Q: What does r²SCAN+rVV10 give for monoclinic Au3Rb3I8 in C2/c, monoclinic?
A: The crystal density is 5.72 g/cm³, the formation energy with respect to competing phases is 7 meV per atom and the cohesive energy Ec is 2.62 eV atom⁻¹.

Q: What does r²SCAN+rVV10 give for tetragonal BaGe2P2 in P4_2mc, tetragonal?
A: The crystal density is 4.66 g/cm³, the formation energy with respect to competing phases is -21 meV per atom and the cohesive energy Ec is 4.13 eV atom⁻¹.
As measured, it has a density of 4.6 g/cm³ (single crystal, measured density).

Task: estimate the r²SCAN+rVV10 result for tetragonal Bi2Ag2La in P4/nmm, tetragonal.
Answer: crystal density 9.44 g/cm³, formation energy with respect to competing phases 231 meV per atom, cohesive energy Ec 3.46 eV atom⁻¹ and density of states at the Fermi energy 0.39 per eV per atom

Task: estimate the r²SCAN+rVV10 result for monoclinic Ga2InTe3 in C2/m, monoclinic.
Answer: crystal density 5.48 g/cm³, formation energy with respect to competing phases 18 meV per atom and cohesive energy Ec 3.11 eV atom⁻¹

Q: What does r²SCAN give for tetragonal Zn2TiO4 (zinc orthotitanate) in P4_322, tetragonal?
A: The crystal density is 5.34 g/cm³, the formation energy with respect to competing phases is 13 meV per atom and the cohesive energy Ec is 5.07 eV atom⁻¹.
In experiments on Zn2TiO4 (spinel, Fd-3m), the density is 5.32 g/cm³ (X-ray density).

Task: estimate the r²SCAN+rVV10 result for orthorhombic CrY3C3 in Cmcm, orthorhombic.
Answer: crystal density 5.22 g/cm³, formation energy with respect to competing phases -15 meV per atom, cohesive energy Ec 6.14 eV atom⁻¹ and density of states at the Fermi energy 0.32 per eV per atom

Q: What does r²SCAN give for tetragonal BeCu2GeS4 in I-4, tetragonal?
A: The crystal density is 4.08 g/cm³, the formation energy with respect to competing phases is -1 meV per atom and the cohesive energy Ec is 4.03 eV atom⁻¹.

Task: estimate the r²SCAN+rVV10 result for tetragonal Be2Nb5Sb in I4/mcm, tetragonal.
Answer: crystal density 7.76 g/cm³, formation energy with respect to competing phases 3 meV per atom, cohesive energy Ec 5.83 eV atom⁻¹ and density of states at the Fermi energy 0.55 per eV per atom

Q: What does r²SCAN give for Y4TeS3 in P63/mmc?
A: The crystal density is 5.23 g/cm³, the formation energy with respect to competing phases is 9 meV per atom, the cohesive energy Ec is 5.55 eV atom⁻¹ and the density of states at the Fermi energy is 0.33 per eV per atom.

Q: What does r²SCAN give for hexagonal Co13Nd3B2 in P6/mmm, hexagonal?
A: The crystal density is 8.48 g/cm³, the formation energy with respect to competing phases is 66 meV per atom and the density of states at the Fermi energy is 0.89 per eV per atom.

Task: estimate the r²SCAN result for tetragonal CoFe4 in I4/mmm, tetragonal.
Answer: crystal density 8.17 g/cm³, formation energy with respect to competing phases -6 meV per atom, cohesive energy Ec 4.78 eV atom⁻¹ and density of states at the Fermi energy 0.41 per eV per atom

Task: estimate the r²SCAN result for monoclinic Hf6C5 in C2/m, monoclinic.
Answer: crystal density 12.51 g/cm³, formation energy with respect to competing phases -14 meV per atom, cohesive energy Ec 8.02 eV atom⁻¹ and density of states at the Fermi energy 0.21 per eV per atom

Task: estimate the rev-vdW-DF2 result for monoclinic AsS2 in C2/m, monoclinic.
Answer: crystal density 3.60 g/cm³ and formation energy with respect to competing phases 21 meV per atom

Task: estimate the r²SCAN result for monoclinic Rh7Nb3 in C2/m, monoclinic.
Answer: crystal density 11.22 g/cm³, formation energy with respect to competing phases 16 meV per atom, cohesive energy Ec 6.28 eV atom⁻¹ and density of states at the Fermi energy 0.69 per eV per atom

Task: estimate the r²SCAN+rVV10 result for Ti5In2Al in I4/mmm.
Answer: crystal density 5.78 g/cm³, formation energy with respect to competing phases 9 meV per atom, cohesive energy Ec 4.48 eV atom⁻¹ and density of states at the Fermi energy 0.84 per eV per atom

Q: What does r²SCAN give for hexagonal Cu3Mg2Ge in P6_3/mmc, hexagonal?
A: The crystal density is 5.96 g/cm³, the formation energy with respect to competing phases is -36 meV per atom, the cohesive energy Ec is 3.38 eV atom⁻¹ and the density of states at the Fermi energy is 0.21 per eV per atom.

Q: What does r²SCAN give for orthorhombic AlZn11Sc in Imm2, orthorhombic?
A: The crystal density is 6.81 g/cm³, the formation energy with respect to competing phases is -1 meV per atom, the cohesive energy Ec is 1.99 eV atom⁻¹ and the density of states at the Fermi energy is 0.23 per eV per atom.

Task: estimate the r²SCAN result for monoclinic Ag4Mg7Ca3 in C2/m, monoclinic.
Answer: crystal density 3.61 g/cm³, formation energy with respect to competing phases 18 meV per atom, cohesive energy Ec 2.32 eV atom⁻¹ and density of states at the Fermi energy 0.47 per eV per atom

Q: What does r²SCAN+D4 give for orthorhombic NdOSe in Cmce, orthorhombic?
A: The crystal density is 6.70 g/cm³ and the formation energy with respect to competing phases is 32 meV per atom.

Q: What does r²SCAN+rVV10 give for tetragonal AuZn23Cd8Te32 in P-42m, tetragonal?
A: The crystal density is 5.84 g/cm³, the formation energy with respect to competing phases is 25 meV per atom, the cohesive energy Ec is 2.57 eV atom⁻¹ and the density of states at the Fermi energy is 0.20 per eV per atom.

Task: estimate the r²SCAN result for Mg2TaN3 in C2/m.
Answer: crystal density 7.23 g/cm³, formation energy with respect to competing phases -205 meV per atom and cohesive energy Ec 5.61 eV atom⁻¹

Q: What does r²SCAN give for Ag7ZnCr8Hf8S32 in Fmm2?
A: The crystal density is 5.40 g/cm³, the formation energy with respect to competing phases is 22 meV per atom, the cohesive energy Ec is 4.68 eV atom⁻¹ and the density of states at the Fermi energy is 0.20 per eV per atom.

Q: What does r²SCAN+rVV10 give for orthorhombic In2Y5O in Pnma, orthorhombic?
A: The crystal density is 5.70 g/cm³, the formation energy with respect to competing phases is 88 meV per atom, the cohesive energy Ec is 4.84 eV atom⁻¹ and the density of states at the Fermi energy is 0.52 per eV per atom.

Task: estimate the r²SCAN result for rhombohedral BiLa3S6 in R-3, rhombohedral.
Answer: crystal density 4.57 g/cm³, formation energy with respect to competing phases 44 meV per atom and cohesive energy Ec 5.12 eV atom⁻¹